Task: estimate the RPBE result for fluorine at the Σ9 (221)[1-10] symmetric tilt grain boundary in fcc copper (one solute atom per 0.77 nm²) (remark: the same calculation in r2SCAN missed its lab check).
Answer: E_seg,min (from a bulk Cu substitutional site, negative if bound) -0.62 eV